Computed values

BaGe2As2 (P42mc), Si on As's site / r²SCAN+rVV10 with HSE06 band edges / acceptor level (−/0) above E_v: 0.11 eV / acceptor level (−/0) below E_c: 0.59 eV
Ga₄As₃P (P4̄3m, #215), phosphorus antisite on the gallium site (P_Ga) / DD-RSH-CAM / double donor level (+/2+) above E_v: 0.86 eV / double donor level (+/2+) below E_c: 0.95 eV / donor level (0/+) above E_v: 1.08 eV / donor level (0/+) below E_c: 0.74 eV / acceptor level (−/0) above E_v: 1.80 eV / acceptor level (−/0) below E_c: 0.02 eV
GeS₂ (I4̄2d, #122), fluorine incorporated on the sulfur sublattice (F_S) / r²SCAN with HSE06 band edges / no-phonon line energy for electron trapping by the defect in charge state +1: 1.89 eV / lattice reorganization energy λ (e⁻ capture, initial q = +1): 1.16 eV / mean phonon energy ħω for electron capture at q = +1: 20 meV / S (Huang–Rhys, lower bound) for e⁻ capture at q = +1: 58.7 / classical electron capture barrier ΔE_b (initial charge +1): 0.11 eV / free-to-bound emission peak (radiative electron capture, initial q = +1): 0.72 eV
BeGeN₂ (100) (Pna2₁, #33), BeGeN₂-terminated, with BeGeN₂ beneath / DFT (r2SCAN) / energy of occupied surface states above the valence band maximum: 0.53 eV / depth of empty surface states below the conduction band minimum: 1.89 eV / mean of the two principal surface stresses (tension positive): -1.3 N/m
ZrRhSi (zirconium rhodium silicide) (Pnma, #62), (101)-oriented surface, ZrSi-terminated, with Zr beneath / DFT (r2SCAN) / WF: 3.57 eV
MnCrF4 (P21/c), (001) surface, ending in F over F and MnCr / r²SCAN+U / out-of-plane displacement of outer fluorine atoms (positive away from the slab centre): -0.16 Å
CuAlGeS4 (I-4), Cu on Al's site / hybrid DFT (HSE06) (remark: further charges may be stable) / acceptor level (−/0) above E_v: 0.71 eV / acceptor level (−/0) below E_c: 2.26 eV / double acceptor level (2−/−) above E_v: 1.61 eV / double acceptor level (2−/−) below E_c: 1.36 eV
Sr₂RhF₈ (strontium rhodium fluoride) (C2/m, #12), (010)-oriented surface, terminated by 2 F, with Sr₂RhF₄ beneath / DFT (r2SCAN) / surface energy: 0.28 J/m²
Sc0.233Mg0.767S (Fm-3m), random alloy / DFT (r2SCAN) / mixing enthalpy ΔH_mix: 59.0 meV atom⁻¹ / ΔH_mix/[x(1 − x)]: 0.659 eV per shared site / mass density: 2.87 g/cm3 / relative volume deviation from Vegard's law: 0.5 %
SiO₂ (Cc, #9), aluminum incorporated on the silicon sublattice (Al_Si), Wyck. 4a, frac. coords. 0 0.13 0 / r²SCAN with HSE06 band edges (remark: further charges may be stable) / no-phonon line energy for electron trapping by the defect in charge state 0: 4.72 eV / lattice reorganization energy λ (e⁻ capture, initial q = 0): 1.45 eV / mean phonon energy ħω for electron capture at q = 0: 89 meV / S (Huang–Rhys, lower bound) for e⁻ capture at q = 0: 16.4 / classical electron capture barrier ΔE_b (initial charge 0): 1.83 eV / free-to-bound emission peak (radiative electron capture, initial q = 0): 3.27 eV
hexagonal La₂O₃, migration of the boron interstitial, 3+ charge state / DFT (r2SCAN) (remark: The lowest form's or the saddle's largest moves, in the smaller cell and then in HSE06, add up to over 0.8 Å, so HSE06's value is less sure; At the lowest form, HSE06 distorts the whole of the smaller supercell about twice as far as r2SCAN does) / E_m in the (0 0 1) plane: 1.19 eV / 3D migration energy E_m (upper bound): 2.77 eV
LaGeBO₅ (P3₁, #144), vacancy on the lanthanum sublattice (V_La), defect formation energy minimized over growth conditions / r²SCAN with HSE06 band edges (remark: further charges may be stable) / formation energy with the Fermi level at midgap: 2.39 eV